First-principles data

[r2SCAN meta-GGA] an extra C atom in amorphous W2N, in one cell, at the most stable site, with nearby atoms W 2.12, W 2.14, W 2.16, W 2.17, W 2.18, W 2.19 Å away (remark: a learned potential made the glass): vibrational frequency of C in the fixed host (lowest of three modes) = 557 cm⁻¹, vibrational frequency of C in the fixed host (middle of three modes) = 607 cm⁻¹, vibrational frequency of C in the fixed host (highest of three modes) = 645 cm⁻¹
[r2SCAN+rVV10] clean (2×2) adatom-reconstructed Si(111) surface, with rest atoms, after uptake of 3.9 H atoms/nm², removal of one surface atom as SiH4(g), cell area 1.53 nm² (remark: not checked against measurements; an upper bound): removal energy (at the easiest site found, with any ligands taken from the surface) = 4.45 eV
[rev-vdW-DF2 on r2SCAN+rVV10 geometries] one Ti atom on free-standing pristine monolayer GaS (remark: the same calculation in r2SCAN+rVV10 missed its lab check; the highest hop lies on one face, not in the crossing): energy relative to the free atom (at the transition state for passing through) = -1.42 eV
[r2SCAN with a full core hole] InGaZnO4 in the amorphous phase, O atom (neighbours Ga at 1.86 Å (which has 4 O), Zn at 2.02 Å (4 O), In at 2.19 Å (5 O), In at 2.26 Å (6 O); 2.57 Å from the defect) at an O vacancy (charge 0; the missing O was bonded to 2 In, 1 Ga and 1 Zn; nearest metals In at 2.1 Å, Zn at 2.2 Å, In at 2.3 Å, Ga at 2.4 Å and Zn at 3.3 Å) (remark: such values missed their lab check; a learned potential made the glass): shift of the onset of the O K-edge absorption (relative to the same atom without the defect) = -0.22 eV, shift of the centroid of the O K-edge absorption (relative to the same atom without the defect) = 0.01 eV
[ωB97M-V//r2SCAN+rVV10] fluorinated wurtzite ZnO(10-10), with 11.9 F per nm², reaction Zn(OH)2* → Zn vacancy + Zn(OH)2(g) at a top Zn atom (originally bonded to 4 F and 1 O), 1.34 nm² cell (remark: not checked against measurements; the surface is metastable, as it has a lower form): desorption energy of the etch product = 3.25 eV
[PBEsol on r2SCAN geometries] orthorhombic-phase Hf0.5Zr0.5O2 with TiN(111) top and bottom electrodes, model's 3 Zr atoms bonded to five O in the orthorhombic Hf0.5Zr0.5O2 in a stack (remark: atoms' shifts narrowly missed their lab check; one small model of the interface; the stack's own moments are left out; the shift's zero is unsure by a few tenths of an eV): mean initial-state Zr 3d binding-energy shift (relative to the mean line 3 to 5.5 Å from the metal in the orthorhombic Hf0.5Zr0.5O2) = -1.55 eV, lowest initial-state Zr 3d binding-energy shift (relative to the mean line 3 to 5.5 Å from the metal in the orthorhombic Hf0.5Zr0.5O2) = -1.63 eV, highest initial-state Zr 3d binding-energy shift (relative to the mean line 3 to 5.5 Å from the metal in the orthorhombic Hf0.5Zr0.5O2) = -1.45 eV
[DFT (PBEsol)] w-Al0.75Sc0.25N:(Zn,O) with Zn substituting 2.08% of cations and O substituting 2.08% of anions, stress-free, one Al35Sc12ZnN47O SQS, homogeneous ferroelectric reversal along the path through the layered-hexagonal nonpolar reference (remark: the same calculation in r2SCAN+rVV10 missed its lab check; real films switch at far lower fields): intrinsic coercive field from the path's steepest slope (forward) = 13.8 MV/cm, intrinsic coercive field from the path's steepest slope (backward) = 13.5 MV/cm
[HSE06 (relaxed in HSE06)] single Cl-for-O substitution in an amorphous oxide with cation composition In:Ga:Zn = 4:1:1, fourfold O site in the pristine host with Zn at 2.02 Å and In at 2.16, 2.16 and 2.39 Å, E_F = E_C, ½Cl2 and ½O2 as references (remark: a learned potential made the glass; not checked against measurements; one site in one model): formation energy (charge +1) = 1.14 eV, formation energy (charge -1) = 2.93 eV
[ωB97X-D3(BJ)] gaseous Mo(NH2)3, name: triamidomolybdenum: zero-point energy = 2.026 eV
[RPBE//rev-vdW-DF2] reaction RhH(PF3)4(g) + SiH4(g) → RhSi(s) + 4 PF3(g) + 5/2 H2(g) (remark: this method missed its lab check, putting depositions too far uphill): electronic reaction energy = -0.04 eV, reaction free energy with each gas at 1 bar (200 °C) = -3.37 eV, reaction free energy with each gas at 1 bar (300 °C) = -3.99 eV, reaction free energy with each gas at 1 bar (400 °C) = -4.61 eV
[r2SCAN+rVV10] hydroxylated m-ZrO2(-111) with 4.5 bridging OH/nm², inhibitor layer of butylphosphonic acid (bound by BuPO3H2 + OH* → PC4H10O3* + H2O), 1.33 nm² supercell, coverage of 0.8 molecules/nm²: fraction of the surface covered by the molecules' van der Waals spheres = 0.29, diameter of the widest opening = 7.2 Å, mean height of the molecules' top atoms above the surface = 4.2 Å
[ωB97M-V/SMD//B3LYP-D4] splitting of the silicon model compound SiH2(OH)-SiF3 at the Si-Si bond by the HF2⁻ anion in water, 3 additional explicit water molecules, 1 M etchant, associative mechanism (remark: this method missed its lab check): Gibbs energy of the third intermediate relative to the separated reactants (with the bond broken and a new group on the center, 25 °C) = -8.4 kJ/mol, Gibbs energy of the product complex relative to the separated reactants (25 °C) = -123.7 kJ/mol
[r2SCAN meta-GGA] a-In-Zn-O (cation ratio In:Zn = 1:1), Zn atom (bonded to 5 O; 2.58 Å from the defect) at interstitial H (charge -1; as a hydroxyl; nearest metals Zn at 2.5 Å, Zn at 2.5 Å, Zn at 2.6 Å, In at 2.6 Å and In at 2.6 Å) (remark: not checked against measurements; a learned potential made the glass; metals trap two of the electrons, and in HSE06 such forms are almost never as stable as charge +1; without the cell's charged background, about 0.2 eV higher per unit of positive charge; with the core hole its sign may differ): initial-state Zn 1s binding-energy shift (relative to its element's mean in the defect-free film) = -0.48 eV, initial-state Zn 1s binding-energy shift (relative to the same atom without the defect) = 0.17 eV
[r2SCAN+rVV10] bare W(110), reaction HCOOH → CHO2* + H* (by C-H scission), 1.13 nm² cell (remark: not checked against measurements): reaction energy (from the separated reactants to the adsorbed products) = -2.57 eV
[ωB97M-V without VV10//ωB97X-D3(BJ)] gaseous Hf(NMe2)2(OH)2, name: bis(dimethylamido)dihydroxohafnium: dipole moment = 0.24 D
[harmonic transition-state theory on r2SCAN+rVV10//rev-vdW-DF2] MoO2Br* → MoO2* + Br* on the Si-terminated tetragonal MoSi2(112) surface (remark: the same calculation in rev-vdW-DF2 missed its lab check on barriers; the surface itself rearranges): log10 of the forward rate constant in s⁻¹ (200 °C) = 9.9, log10 of the forward rate constant in s⁻¹ (300 °C) = 10.3, log10 of the forward rate constant in s⁻¹ (400 °C) = 10.6